First-principles data

Calculations on Sc$_4$Te$_3$I$_2$ (space group P$\bar{3}$m1) (start: r²SCAN) with G0W0@r2SCAN yield a hot-electron lifetime at 2 eV (G0W0) of 1.5 fs, a mean free path for inelastic scattering of 2 eV electrons at the G0W0 level of 0.3 nm and a mean free path for inelastic scattering of 5 eV electrons at the G0W0 level of 0.6 nm.

Calculations on ordered Hf$_{0.5}$Zr$_{0.5}$N (space group P6$_3$/mmc) with G0W0@r2SCAN yield a hot-electron lifetime at 2 eV (G0W0) of 12.2 fs, a mean free path for inelastic scattering of 2 eV electrons at the G0W0 level of 6.6 nm, a mean free path for inelastic scattering of 5 eV electrons at the G0W0 level of 0.8 nm, an inelastic lifetime τ of 2 eV holes in the G0W0 approximation of 5.1 fs and an inelastic scattering length of holes at 2 eV in the G0W0 approximation of 3.4 nm.